According to ωB97M-V/C-PCM//B3LYP-D4, the aqueous cleavage of the Ti-O bond of Ti(OH)3-OSi(OH)3 (a cluster model of a silicate of Ti) by acid hydrolysis with H3O⁺ (3 further explicit waters, etchant at 1 mol/L, hydrolysis) (remark: this method missed its lab check; includes the metal's uptake of water; the metal may hold too few waters; forms with a further bridge, which can be much lower, were left out) has a G(reactant complex) − G(separated reactants) at 25 °C of -1.5 kJ mol⁻¹, a free energy change from the separate reactants to the Ti-O bond-breaking transition state at 25 °C of 29.9 kJ mol⁻¹ and a Gibbs energy ΔG of the post-reactive complex relative to the reactants at infinite separation (25 °C) of 36.3 kJ mol⁻¹.
According to ωB97M-V/C-PCM//B3LYP-D4, the aqueous-phase reaction of OH⁻ with GeH(OH)2-GeH3 (Ge cluster model) that breaks the Ge-Ge bond (3 further explicit waters, etchant at 1 mol/L, associative path) (remark: this method missed its lab check) has a G(reactant complex) − G(separated reactants) at 25 °C of 8.1 kJ mol⁻¹, a ΔG‡(TS1) vs. separated reactants (Ge–O formation, 25 °C) of 31.0 kJ mol⁻¹, a Gibbs free energy at 25 °C of adduct intermediate Int1 referenced to the infinitely separated reactants of 13.5 kJ mol⁻¹, a free energy of the Ge–Ge cleavage transition state TS2 at 25 °C relative to the reactants at infinite separation of 43.4 kJ mol⁻¹, a Gibbs free energy of the second intermediate (bond cleaved, new group on the central atom) relative to the separated reactants at 25 °C of 32.6 kJ mol⁻¹ and a ΔG(separated reactants → H-transfer TS3) at 25 °C of 60.3 kJ mol⁻¹.
At the LC-ωPBE-D3(BJ)/SMD//B3LYP-D4 level, the oxidation by the HO2⁻ anion in water of the Ge-Si bond in a Ge(OSiH3)3-SiH3 cluster representing SiGe with a native oxide layer (3 further explicit waters, etchant at 1 mol/L, multistep oxidation) (remark: this method missed its lab check) shows a G(reactant complex) − G(separated reactants) at 25 °C of 24.5 kJ mol⁻¹, a Gibbs free energy at 25 °C of adduct intermediate Int1 referenced to the infinitely separated reactants of -7.6 kJ mol⁻¹, a Gibbs energy of the second transition state relative to the separated reactants (Si-O forms and Ge-O breaks, 25 °C) of 19.4 kJ/mol, a Gibbs energy of the second intermediate relative to the separated reactants (with the bond whole, 25 °C) of 10.4 kJ/mol, a Gibbs energy of the third intermediate relative to the separated reactants (with the bond broken and nothing in its place, 25 °C) of -39.3 kJ/mol and a Gibbs energy of the fourth transition state relative to the separated reactants (Ge-O forms and O-O breaks, 25 °C) of 26.9 kJ/mol.
At the r2SCAN-D4/SMD//B3LYP-D4 level, the H2SO4-assisted Si(NH2)3-NH2 + H2O reaction (aqueous Si–N cleavage, silicon nitride cluster model) (3 further explicit waters, etchant at 1 mol/L, its parts already together, associative path) (remark: this method missed its lab check) shows a G(reactant complex) − G(separated reactants) at 25 °C of -46.8 kJ mol⁻¹, a ΔG‡(TS1) vs. separated reactants (Si–O formation, 25 °C) of -35.4 kJ mol⁻¹, a Gibbs free energy at 25 °C of adduct intermediate Int1 referenced to the infinitely separated reactants of -79.0 kJ mol⁻¹, a ΔG(IM2) relative to isolated reactants (adduct, T = 25 °C) of -106.8 kJ mol⁻¹, a G(TS3, 2 H transfers) − ΣG(isolated reactants) at 25 °C of -105.2 kJ mol⁻¹ and a G(INT3, adduct) − G(separated reactants) at 25 °C of -127.4 kJ mol⁻¹.
At the ωB97M-V/C-PCM//B3LYP-D4 level, the aqueous cleavage of the Si-B bond of SiH2(OH)-BH3⁻ (a cluster model of boron-doped silicon) by OH⁻ (3 further explicit waters, etchant at 1 mol/L, direct path with no adduct) (remark: this method missed its lab check; continuum solvation is poor at so high a charge) shows a G(reactant complex) − G(separated reactants) at 25 °C of 25.6 kJ mol⁻¹, a G_rel of the first TS (H transfer) at 25 °C, referenced to the free reactants of 164.3 kJ mol⁻¹, a relative Gibbs energy of the intermediate (bond unbroken, 25 °C, separated reactants = 0) of 77.7 kJ mol⁻¹, a Gibbs energy of the second transition state relative to the separated reactants (Si-O forms, Si-B breaks and H transfer, 25 °C) of 90.2 kJ/mol and a Gibbs energy ΔG of the post-reactive complex relative to the reactants at infinite separation (25 °C) of -97.4 kJ mol⁻¹.
At the r2SCAN-D4/SMD//B3LYP-D4 level, the aqueous oxidation of the Si-Si bond of SiH(SiH3)2-SiH3 (a cluster model of silicon) by H2O2 with F⁻ (3 further explicit waters, etchant at 1 mol/L, its parts already together, multistep oxidation) (remark: this method missed its lab check) shows a G(reactant complex) − G(separated reactants) at 25 °C of 22.8 kJ mol⁻¹, a relative Gibbs energy of the intermediate (bond unbroken, 25 °C, separated reactants = 0) of 65.1 kJ mol⁻¹, a TS2 free energy relative to the sum of the isolated reactants (Si-O forms as Si-Si and O-O break with H transfer, T = 25 °C) of 62.8 kJ mol⁻¹ and a Gibbs energy ΔG of the post-reactive complex relative to the reactants at infinite separation (25 °C) of -448.4 kJ mol⁻¹.
At the ωB97M-V/C-PCM//B3LYP-D4 level, the aqueous oxidation of the Ge-Ge bond of GeH(GeH3)F-GeH3 (a cluster model of germanium) by H2O2 (3 further explicit waters, etchant at 1 mol/L, multistep oxidation) (remark: this method missed its lab check) shows a G(reactant complex) − G(separated reactants) at 25 °C of 41.0 kJ mol⁻¹, a ΔG(separated reactants → intermediate adduct) at 25 °C of 80.4 kJ mol⁻¹, a Gibbs energy of the second transition state relative to the separated reactants (2 Ge-O bonds form, Ge-Ge breaks and O-O breaks, 25 °C) of 135.6 kJ/mol and a Gibbs energy ΔG of the post-reactive complex relative to the reactants at infinite separation (25 °C) of -335.5 kJ mol⁻¹.
According to DLPNO-CCSD(T)/CBS//B3LYP-D4 plus ωB97M-V/SMD solvation, the rupture of the B–O bond of B(OH)2-OSi(OH)3 (a molecular model of borosilicate glass) by the OH⁻ anion in water (3 further explicit waters, etchant at 1 mol/L, associative path) (remark: this method missed its lab check) has a G(reactant complex) − G(separated reactants) at 25 °C of -24.6 kJ mol⁻¹, a Gibbs free energy of the first transition state (B-O bond formation and H transfer) relative to the separated reactants at 25 °C of 20.7 kJ mol⁻¹, a ΔG(separated reactants → intermediate adduct) at 25 °C of -31.5 kJ mol⁻¹, a relative free energy of TS2 at 25 °C (B-O cleavage, separated reactants taken as zero) of 17.6 kJ mol⁻¹ and a Gibbs energy ΔG of the post-reactive complex relative to the reactants at infinite separation (25 °C) of -29.4 kJ mol⁻¹.
At the ωB97M-V/SMD//B3LYP-D4 level, HF-induced splitting of Sc(OH)2(H2O)-OSc(OH)2(H2O) (Sc2O3 model cluster) at its Sc–O bond with H3O⁺ as co-reactant under aqueous conditions (3 further explicit waters, etchant at 1 mol/L, its parts already together, a path on which the metal first binds the new group) (remark: this method missed its lab check; includes the metal's uptake of water; the metal may hold too few waters; forms with a further bridge, which can be much lower, were left out) shows a G(reactant complex) − G(separated reactants) at 25 °C of -152.3 kJ mol⁻¹, a ΔG‡(TS1) vs. separated reactants (Sc–F formation, 25 °C) of -108.5 kJ mol⁻¹, a relative free energy of the pre-cleavage intermediate carrying a new non-aqua ligand on the metal (25 °C, sum of isolated reactants set to zero) of -185.4 kJ mol⁻¹, a relative free energy of TS2 at 25 °C (Sc-O cleavage, separated reactants taken as zero) of -127.0 kJ mol⁻¹ and a Gibbs energy ΔG of the post-reactive complex relative to the reactants at infinite separation (25 °C) of -138.9 kJ mol⁻¹.
According to ωB97M-V/SMD//B3LYP-D4, the aqueous cleavage of the Al-F bond of [AlF(H2O)4-F]⁺ by F⁻ (3 further explicit waters, etchant at 1 mol/L, a path on which the metal first binds the new group) (remark: this method missed its lab check) has a G(reactant complex) − G(separated reactants) at 25 °C of -12.8 kJ mol⁻¹, a ΔG‡(TS1) vs. separated reactants (Al–F formation, 25 °C) of 27.1 kJ mol⁻¹, a relative free energy of the pre-cleavage intermediate carrying a new non-aqua ligand on the metal (25 °C, sum of isolated reactants set to zero) of -38.2 kJ mol⁻¹, a relative free energy of TS2 at 25 °C (Al-F cleavage, separated reactants taken as zero) of 27.3 kJ mol⁻¹ and a Gibbs energy ΔG of the post-reactive complex relative to the reactants at infinite separation (25 °C) of -14.3 kJ mol⁻¹.
At the ωB97M-V/SMD//B3LYP-D4 level, the aqueous cleavage of the Si-N bond of Si(OH)3-NHBH2 (a cluster model of SiBN) by HF (3 further explicit waters, etchant at 1 mol/L, associative path) (remark: this method missed its lab check) shows a G(reactant complex) − G(separated reactants) at 25 °C of 18.8 kJ mol⁻¹, a Gibbs free energy of the first transition state (Si-F bond formation and H transfer) relative to the separated reactants at 25 °C of 58.2 kJ mol⁻¹, a ΔG(separated reactants → intermediate adduct) at 25 °C of 39.3 kJ mol⁻¹, a ΔG(separated reactants → TS2) for Si–N bond cleavage with transfer of hydrogen at 25 °C of 73.4 kJ mol⁻¹ and a Gibbs energy ΔG of the post-reactive complex relative to the reactants at infinite separation (25 °C) of -45.1 kJ mol⁻¹.
According to PBE0-D3(BJ)/SMD//B3LYP-D4, the aqueous cleavage of the Si-O bond of SiF3-OSiH3 (a cluster model of SiO2) by HF2⁻ (3 further explicit waters, etchant at 1 mol/L, associative path) (remark: this method missed its lab check) has a G(reactant complex) − G(separated reactants) at 25 °C of 30.4 kJ mol⁻¹, a Gibbs free energy at 25 °C of adduct intermediate Int1 referenced to the infinitely separated reactants of -15.2 kJ mol⁻¹, a relative free energy ΔG of transition state 2 (Si–F bond making accompanied by 2 H transfers) at 25 °C with the separated reactants taken as zero of 9.4 kJ mol⁻¹, a ΔG(IM2) relative to isolated reactants (adduct, T = 25 °C) of -20.9 kJ mol⁻¹, a G(INT3, adduct) − G(separated reactants) at 25 °C of -28.2 kJ mol⁻¹ and a TS4 Gibbs energy ΔG referenced to the separate reactants at 25 °C (Si–O bond rupture) of -5.8 kJ mol⁻¹.
At the PBE0-D3(BJ)/SMD//B3LYP-D4 level, the aqueous cleavage of the Si-C bond of Si(OH)3-C≡CH (a cluster model of a low-k film, as made or after a plasma) by water (3 further explicit waters, in pure water, associative path) (remark: this method missed its lab check) shows a G(reactant complex) − G(separated reactants) at 25 °C of 5.7 kJ mol⁻¹, a free energy of TS1 with respect to the isolated reactants at 25 °C (Si–O formation with 2 H transfers) of 76.4 kJ mol⁻¹, a ΔG(separated reactants → intermediate adduct) at 25 °C of 72.0 kJ mol⁻¹, a free energy of the second transition state (Si–C bond breaking, 2 hydrogen transfers) with respect to the isolated reactants at 25 °C of 102.4 kJ mol⁻¹ and a Gibbs energy ΔG of the post-reactive complex relative to the reactants at infinite separation (25 °C) of -45.1 kJ mol⁻¹.
According to ωB97M-V/C-PCM//B3LYP-D4, aqueous-phase silicon–oxygen bond cleavage by HF with participation of H3O⁺ in hydrogen silsesquioxane modeled as the SiH(OSiH3)2–OSiH3 cluster (3 further explicit waters, etchant at 1 mol/L, its parts already together, associative path) (remark: this method missed its lab check) has a G(reactant complex) − G(separated reactants) at 25 °C of 44.4 kJ mol⁻¹, a free energy of TS1 with respect to the isolated reactants at 25 °C (Si–F formation with 3 H transfers) of 85.6 kJ mol⁻¹, a Gibbs free energy at 25 °C of adduct intermediate Int1 referenced to the infinitely separated reactants of 53.5 kJ mol⁻¹, a ΔG(IM2) relative to isolated reactants (adduct, T = 25 °C) of 55.2 kJ mol⁻¹ and a Gibbs energy ΔG of the post-reactive complex relative to the reactants at infinite separation (25 °C) of 27.9 kJ mol⁻¹.
At the ωB97M-V/SMD//B3LYP-D4 level, the aqueous cleavage of the Ge-Si bond of Ge(SiH3)(OH)2-SiH3 (a cluster model of SiGe) by NH2O⁻ (3 further explicit waters, etchant at 1 mol/L, associative path) (remark: this method missed its lab check) shows a G(reactant complex) − G(separated reactants) at 25 °C of -3.6 kJ mol⁻¹, a Gibbs free energy of the first transition state (Ge-O bond formation and H transfer) relative to the separated reactants at 25 °C of 16.5 kJ mol⁻¹, a Gibbs free energy at 25 °C of adduct intermediate Int1 referenced to the infinitely separated reactants of 1.6 kJ mol⁻¹, a relative free energy of TS2 at 25 °C (Ge-Si cleavage, separated reactants taken as zero) of 72.0 kJ mol⁻¹, a Gibbs free energy of the second intermediate (bond cleaved, new group on the central atom) relative to the separated reactants at 25 °C of 62.6 kJ mol⁻¹ and a ΔG(separated reactants → H-transfer TS3) at 25 °C of 69.4 kJ mol⁻¹.
According to r2SCAN-D4/SMD//B3LYP-D4, attack by HF2⁻(aq) on the SiON model cluster Si(OSiH3)2(NH2)-OSiH3 with rupture of the Si–O bond (3 further explicit waters, etchant at 1 mol/L, associative path) (remark: this method missed its lab check) has a G(reactant complex) − G(separated reactants) at 25 °C of 33.5 kJ mol⁻¹, a Gibbs free energy at 25 °C of adduct intermediate Int1 referenced to the infinitely separated reactants of -28.4 kJ mol⁻¹, a Gibbs free energy change ΔG on going from the separated reactants to the second TS (Si–F bond formation) at 25 °C of 2.5 kJ mol⁻¹, a ΔG(IM2) relative to isolated reactants (adduct, T = 25 °C) of -45.1 kJ mol⁻¹, a G(TS3, Si-O breaking) − ΣG(isolated reactants) at 25 °C of 21.4 kJ mol⁻¹ and a Gibbs energy ΔG of the post-reactive complex relative to the reactants at infinite separation (25 °C) of -24.5 kJ mol⁻¹.
According to r2SCAN-D4/SMD//B3LYP-D4, the aqueous cleavage of the Si-O bond of Si(OH)3-OH by NH3 (3 further explicit waters, etchant at 1 mol/L, associative path) (remark: this method missed its lab check) has a G(reactant complex) − G(separated reactants) at 25 °C of 4.3 kJ mol⁻¹, a ΔG‡(TS1) vs. separated reactants (Si–N formation, 25 °C) of 53.6 kJ mol⁻¹, a Gibbs free energy at 25 °C of adduct intermediate Int1 referenced to the infinitely separated reactants of 39.2 kJ mol⁻¹, a ΔG(IM2) relative to isolated reactants (adduct, T = 25 °C) of 94.0 kJ mol⁻¹ and a Gibbs energy ΔG of the post-reactive complex relative to the reactants at infinite separation (25 °C) of 44.4 kJ mol⁻¹.
According to r2SCAN-D4/SMD//B3LYP-D4, the aqueous oxidation of the Si-Si bond of SiH2(OH)-Si(SiH3)(GeH3)2 (a cluster model of SiGe) by HO2⁻ (3 further explicit waters, etchant at 1 mol/L, multistep oxidation) (remark: this method missed its lab check) has a G(reactant complex) − G(separated reactants) at 25 °C of -12.7 kJ mol⁻¹, a ΔG‡(TS1) vs. separated reactants (Si–O formation, 25 °C) of 20.2 kJ mol⁻¹, a ΔG(separated reactants → intermediate adduct) at 25 °C of 0.3 kJ mol⁻¹, a TS2 free energy relative to the sum of the isolated reactants (Si-O forms as Si-Si and O-O break with H transfer, T = 25 °C) of -13.8 kJ mol⁻¹ and a Gibbs energy ΔG of the post-reactive complex relative to the reactants at infinite separation (25 °C) of -503.7 kJ mol⁻¹.
At the LC-ωPBE-D3(BJ)/SMD//B3LYP-D4 level, the aqueous cleavage of the Si-H bond of Si(OH)-H on an edge of a ten-atom cage cut from silicon and capped with H, as on a (100) face (a cluster model of silicon) by water (3 further explicit waters, in pure water, associative path) (remark: this method missed its lab check) shows a G(reactant complex) − G(separated reactants) at 25 °C of 9.9 kJ mol⁻¹, a ΔG(separated reactants → intermediate adduct) at 25 °C of 93.7 kJ mol⁻¹, a free energy of the second transition state (Si–H bond breaking with 2 hydrogen transfers) with respect to the isolated reactants at 25 °C of 104.5 kJ mol⁻¹ and a Gibbs energy ΔG of the post-reactive complex relative to the reactants at infinite separation (25 °C) of -59.9 kJ mol⁻¹.
At the LC-ωPBE-D3(BJ)/SMD//B3LYP-D4 level, the aqueous cleavage of the Si-O bond of Si(OSiH3)2(CH3)-OSiH3 (a cluster model of a low-k organosilicate) by H2F3⁻ (3 further explicit waters, etchant at 1 mol/L, associative path) (remark: this method missed its lab check) shows a G(reactant complex) − G(separated reactants) at 25 °C of 36.6 kJ mol⁻¹, a ΔG‡(TS1) vs. separated reactants (Si–F formation, 25 °C) of 78.1 kJ mol⁻¹, a ΔG(separated reactants → intermediate adduct) at 25 °C of 69.2 kJ mol⁻¹ and a Gibbs energy ΔG of the post-reactive complex relative to the reactants at infinite separation (25 °C) of 33.6 kJ mol⁻¹.
According to PBE0-D3(BJ)/SMD//B3LYP-D4, the splitting of the silicon model compound Si(SiH3)(OH)F-SiH3 at the Si-Si bond by the OH⁻ anion in water (3 further explicit waters, etchant at 1 mol/L, associative path) (remark: this method missed its lab check) has a G(reactant complex) − G(separated reactants) at 25 °C of -25.7 kJ mol⁻¹, a free energy of TS1 with respect to the isolated reactants at 25 °C (Si–O formation with 2 H transfers) of 17.5 kJ mol⁻¹, a Gibbs free energy at 25 °C of adduct intermediate Int1 referenced to the infinitely separated reactants of -18.4 kJ mol⁻¹, a free energy of the Si–Si cleavage transition state TS2 at 25 °C relative to the reactants at infinite separation of -4.2 kJ mol⁻¹, a Gibbs free energy of the second intermediate (bond cleaved, new group on the central atom) relative to the separated reactants at 25 °C of -22.1 kJ mol⁻¹ and a ΔG(separated reactants → H-transfer TS3) at 25 °C of -24.9 kJ mol⁻¹.
According to r2SCAN-D4/SMD//B3LYP-D4, the aqueous cleavage of the Ga-As bond of Ga(OH)2(H2O)-AsH2 (a cluster model of GaAs) by HCl (3 further explicit waters, etchant at 1 mol/L, its parts already together, direct path with no adduct) (remark: this method missed its lab check; includes the metal's uptake of water; the metal may hold too few waters) has a G(reactant complex) − G(separated reactants) at 25 °C of -29.7 kJ mol⁻¹, a G_rel of the first TS (H transfer) at 25 °C, referenced to the free reactants of 22.1 kJ mol⁻¹, a Gibbs free energy of the intermediate (bond intact, no new ligand other than water on the metal) relative to the separated reactants at 25 °C of 5.1 kJ mol⁻¹, a Gibbs energy of the second transition state relative to the separated reactants (Ga-Cl forms and Ga-As breaks, 25 °C) of 9.7 kJ/mol and a Gibbs energy ΔG of the post-reactive complex relative to the reactants at infinite separation (25 °C) of -37.1 kJ mol⁻¹.
According to LC-ωPBE-D3(BJ)/SMD//B3LYP-D4, the Ti-O cleavage reaction in the wet etch of Ti silicate by aqueous OH⁻ (model cluster Ti(OH)3-OSi(OH)3) (3 further explicit waters, etchant at 1 mol/L, hydrolysis) (remark: this method missed its lab check; includes the metal's uptake of water; the metal may hold too few waters; forms with a further bridge, which can be much lower, were left out) has a G(reactant complex) − G(separated reactants) at 25 °C of -50.6 kJ mol⁻¹ and a Gibbs energy ΔG of the post-reactive complex relative to the reactants at infinite separation (25 °C) of -29.4 kJ mol⁻¹.
According to LC-ωPBE-D3(BJ)/SMD//B3LYP-D4, the aqueous cleavage of the Zn-O bond of Zn(OH)(H2O)2-OIn(OH)2(H2O) (a cluster model of an oxide of In, Ga, Zn or Sn, such as IGZO or ITO) by F⁻ (3 further explicit waters, etchant at 1 mol/L, a path on which the metal first binds the new group) (remark: this method missed its lab check; includes the metal's uptake of water; the metal may hold too few waters; forms with a further bridge, which can be much lower, were left out) has a G(reactant complex) − G(separated reactants) at 25 °C of 13.8 kJ mol⁻¹, a ΔG‡(TS1) vs. separated reactants (Zn–F formation, 25 °C) of 31.9 kJ mol⁻¹, a relative free energy of the pre-cleavage intermediate carrying a new non-aqua ligand on the metal (25 °C, sum of isolated reactants set to zero) of 3.2 kJ mol⁻¹, a relative free energy of TS2 at 25 °C (Zn-O cleavage, separated reactants taken as zero) of 39.0 kJ mol⁻¹ and a Gibbs energy ΔG of the post-reactive complex relative to the reactants at infinite separation (25 °C) of 24.4 kJ mol⁻¹.
At the LC-ωPBE-D3(BJ)/SMD//B3LYP-D4 level, the aqueous cleavage of the Si-Sn bond of SiF3-SnH3 (a cluster model of SiGeSn) by HF (3 further explicit waters, etchant at 1 mol/L, associative path) (remark: this method missed its lab check) shows a G(reactant complex) − G(separated reactants) at 25 °C of 30.9 kJ mol⁻¹, a free energy of TS1 with respect to the isolated reactants at 25 °C (Si–F formation with 2 H transfers) of 36.0 kJ mol⁻¹, a Gibbs free energy at 25 °C of adduct intermediate Int1 referenced to the infinitely separated reactants of 5.2 kJ mol⁻¹, a relative free energy of TS2 at 25 °C (Si-Sn cleavage, separated reactants taken as zero) of 81.8 kJ mol⁻¹, a Gibbs free energy of the second intermediate (bond cleaved, new group on the central atom) relative to the separated reactants at 25 °C of 77.9 kJ mol⁻¹ and a ΔG(INT3) vs. separated reactants (bond broken, new group on the center, 25 °C) of 68.4 kJ mol⁻¹.
At the LC-ωPBE-D3(BJ)/SMD//B3LYP-D4 level, H3O⁺-mediated hydrolysis of the Si–C bond of the SiC or SiCO model cluster Si(OH)F2-CH2SiH3 in water (3 further explicit waters, etchant at 1 mol/L, associative path) (remark: this method missed its lab check; probably too high, as the hydronium must stay beside the bond) shows a G(reactant complex) − G(separated reactants) at 25 °C of 35.4 kJ mol⁻¹, a ΔG‡(TS1) vs. separated reactants (Si–O formation, 25 °C) of 63.4 kJ mol⁻¹, a free energy of the second transition state (Si–C bond breaking, 3 hydrogen transfers) with respect to the isolated reactants at 25 °C of 187.2 kJ mol⁻¹ and a Gibbs energy ΔG of the post-reactive complex relative to the reactants at infinite separation (25 °C) of -27.6 kJ mol⁻¹.
According to ωB97M-V/SMD//B3LYP-D4, the aqueous cleavage of the Si-N bond of Si(NHSiH3)2(NH2)-NHSiH3 (a cluster model of silicon nitride) by water (helped by H3PO4) (3 further explicit waters, etchant at 1 mol/L, associative path) (remark: this method missed its lab check) has a G(reactant complex) − G(separated reactants) at 25 °C of -0.4 kJ mol⁻¹, a ΔG‡(TS1) vs. separated reactants (Si–O formation, 25 °C) of 32.6 kJ mol⁻¹, a Gibbs free energy at 25 °C of adduct intermediate Int1 referenced to the infinitely separated reactants of 18.0 kJ mol⁻¹, a free energy of the second transition state (2 hydrogen transfers) with respect to the isolated reactants at 25 °C of 29.9 kJ mol⁻¹, a ΔG(IM2) relative to isolated reactants (adduct, T = 25 °C) of -10.2 kJ mol⁻¹ and a G(TS3, Si-N breaking) − ΣG(isolated reactants) at 25 °C of -6.3 kJ mol⁻¹.
According to PBE0-D3(BJ)/SMD//B3LYP-D4, ethylenediamine-assisted hydrolysis of the Si–O bond in SiF3-OSiH3 (SiO2 cluster model) in aqueous solution (3 further explicit waters, etchant at 1 mol/L, associative path) (remark: this method missed its lab check) has a G(reactant complex) − G(separated reactants) at 25 °C of 31.7 kJ mol⁻¹, a Gibbs free energy at 25 °C of adduct intermediate Int1 referenced to the infinitely separated reactants of -50.9 kJ mol⁻¹, a free energy of the Si–O bond-forming/H-transfer transition state TS2 at 25 °C relative to the reactants at infinite separation of -5.5 kJ mol⁻¹, a ΔG(IM2) relative to isolated reactants (adduct, T = 25 °C) of -37.6 kJ mol⁻¹, a Gibbs free energy change from the isolated reactants to the third transition state (coupled Si-O cleavage and H transfer) at 25 °C of -5.1 kJ mol⁻¹ and a Gibbs energy ΔG of the post-reactive complex relative to the reactants at infinite separation (25 °C) of -49.9 kJ mol⁻¹.
At the PBE0-D3(BJ)/SMD//B3LYP-D4 level, the aqueous cleavage of the Ge-O bond of GeCl2(OH)-OGeH3 (a cluster model of GeO2) by H2O2 (keeping its O-O bond) (3 further explicit waters, etchant at 1 mol/L, associative path) (remark: this method missed its lab check) shows a G(reactant complex) − G(separated reactants) at 25 °C of 16.8 kJ mol⁻¹, a Gibbs free energy at 25 °C of adduct intermediate Int1 referenced to the infinitely separated reactants of 38.1 kJ mol⁻¹, a ΔG(IM2) relative to isolated reactants (adduct, T = 25 °C) of 40.3 kJ mol⁻¹, a G(TS3, Ge-O breaking) − ΣG(isolated reactants) at 25 °C of 56.5 kJ mol⁻¹ and a Gibbs energy ΔG of the post-reactive complex relative to the reactants at infinite separation (25 °C) of 30.6 kJ mol⁻¹.
At the r2SCAN-D4/SMD//B3LYP-D4 level, the cleavage of the Si-N bond in Si(NH2)2F-NHSiH3 (a Si3N4 model cluster) by aqueous F⁻ (1 further explicit water, etchant at 1 mol/L, associative path) (remark: this method missed its lab check; with so few waters the separated reactants lie too high, so the etchant seems too reactive) shows a G(reactant complex) − G(separated reactants) at 25 °C of 7.0 kJ mol⁻¹, a ΔG‡(TS1) vs. separated reactants (Si–F formation, 25 °C) of 21.1 kJ mol⁻¹, a ΔG(separated reactants → intermediate adduct) at 25 °C of -30.2 kJ mol⁻¹, a ΔG(separated reactants → TS2) for Si–N bond cleavage with transfer of hydrogen at 25 °C of 54.4 kJ mol⁻¹ and a Gibbs energy ΔG of the post-reactive complex relative to the reactants at infinite separation (25 °C) of -46.6 kJ mol⁻¹.
According to ωB97M-V/C-PCM//B3LYP-D4, the aqueous cleavage of the Si-N bond of Si(OH)3-NHSiH3 (a cluster model of silicon nitride) by H3PO4 (3 further explicit waters, etchant at 1 mol/L, associative path) (remark: this method missed its lab check) has a G(reactant complex) − G(separated reactants) at 25 °C of 23.8 kJ mol⁻¹, a ΔG‡(TS1) vs. separated reactants (Si–O formation, 25 °C) of 39.8 kJ mol⁻¹, a ΔG(separated reactants → intermediate adduct) at 25 °C of 1.1 kJ mol⁻¹, a relative free energy of TS2 at 25 °C (Si-N cleavage, separated reactants taken as zero) of 11.5 kJ mol⁻¹ and a Gibbs energy ΔG of the post-reactive complex relative to the reactants at infinite separation (25 °C) of -36.4 kJ mol⁻¹.
At the r2SCAN-D4/SMD//B3LYP-D4 level, the aqueous cleavage of the Si-O bond of Si(OH)3-OAs(OH)2 (a cluster model of arsenic-doped oxide) by HF2⁻ (3 further explicit waters, etchant at 1 mol/L, associative path) (remark: this method missed its lab check) shows a G(reactant complex) − G(separated reactants) at 25 °C of -1.4 kJ mol⁻¹, a Gibbs free energy of the first transition state (Si-F bond formation and H transfer) relative to the separated reactants at 25 °C of 38.6 kJ mol⁻¹, a Gibbs free energy at 25 °C of adduct intermediate Int1 referenced to the infinitely separated reactants of 19.7 kJ mol⁻¹, a relative Gibbs energy of TS2 (hydrogen transfer, 25 °C, separated reactants as zero) of 24.3 kJ mol⁻¹, a ΔG(IM2) relative to isolated reactants (adduct, T = 25 °C) of 24.6 kJ mol⁻¹ and a G(TS3, Si-O breaking) − ΣG(isolated reactants) at 25 °C of 25.1 kJ mol⁻¹.